First-principles data

crystal; symmetry; functional; mean atomic volume [Å³ per atom]
GaAg₂PdSc₄; R3̄m; DFT-r2SCAN; 19.1